Computed values

Compound; Symmetry; Method; Adsorption energy of CO by HSE06 [eV]
tetragonal Ag1 Br4 Cu1 Zn1 (001) surface; I-4; the study of adsorption in HSE06 (starting from r2SCAN's structures); -0.60